Task: estimate the r²SCAN result for polar orthorhombic (Pca21) Hf0.5Zr0.5O2 ((101) film at +2% biaxial strain, one quasi-random Hf16Zr16O64 cell, single domain, axis 1 the long one and 3 along the polarization as counted from fluorite) (remark: not checked against measurements).
Answer: piezoelectric tensor component e33 -1.59 C m⁻², piezoelectric tensor component e31 -2.89 C m⁻², piezoelectric tensor component e32 -1.86 C m⁻², piezoelectric tensor component e15 -0.41 C m⁻² and piezoelectric tensor component e24 0.71 C m⁻²

Task: estimate the PBEsol result for ZrO2 (polar orthorhombic Pca2₁) doped with Sr on 3.12% of the cation sublattice and charge-balanced by vacancies on 1.56% of O sites ((111) film with εxx = εyy = 0% in the film plane, one quasirandom Zr31SrO63 supercell, monodomain, index 1 for the long axis, index 3 for the polarization direction relative to fluorite) (remark: not checked against measurements).
Answer: piezoelectric tensor component e33 -1.49 C m⁻², piezoelectric tensor component e31 -1.38 C m⁻², piezoelectric tensor component e32 -1.84 C m⁻², piezoelectric tensor component e15 -0.24 C m⁻² and piezoelectric tensor component e24 0.70 C m⁻²

Q: What does r2SCAN+rVV10 give for Mg-Ta co-doped wurtzite AlN with 16.7% Mg and 8.33% Ta on the cation sites ((0001) film, -3% biaxial strain, one Al36Mg8Ta4N48 SQS, single-domain) (remark: not checked against measurements)?
A: The piezoelectric tensor component e33 is 1.14 C m⁻², the piezoelectric tensor component e31 is -0.72 C m⁻², the piezoelectric tensor component e15 is -0.50 C m⁻² and the effective e31 of a clamped film is -1.09 C m⁻².

Q: What does LDA give for polar orthorhombic (Pca2_1) Hf0.5Zr0.5O2, Si on 3.12% of cation sites, uncompensated O vacancies on 1.56% of O sites (no applied stress, random alloy modelled by one Zr16Hf15SiO63 SQS, single-domain, axis convention: 1 the longest axis, 3 parallel to P on the fluorite-referenced branch) (remark: not checked against measurements)?
A: The piezoelectric tensor component e33 is -1.34 C m⁻², the piezoelectric tensor component e31 is -1.09 C m⁻², the piezoelectric tensor component e32 is -1.45 C m⁻², the piezoelectric tensor component e15 is -0.12 C m⁻² and the piezoelectric tensor component e24 is 0.75 C m⁻².